Simulation summary

[r2SCAN+rVV10] hydrogenated amorphous silicon carbonitride (SiCN:H) with 39% H (modelled as Si36N22C28H54), reaction Si-CH3 + H2S → Si-SH + CH4 of one molecule with one Si-CH3 bond, at one 1.87 Å bond picked for a low transition state, with the attacked Si bonded to 1 N and 3 C, and the leaving C to 3 H and 1 Si at angles of 111°, 111° and 112° to the bond (remark: the glass is a bond-switching model): zero-point vibrational energy correction for the pre-reactive complex with respect to the separated molecule and glass = 0.06 eV, zero-point vibrational energy correction to ΔE_rxn (from the separated molecule and glass, by-product taken out to the gas phase) = 0.08 eV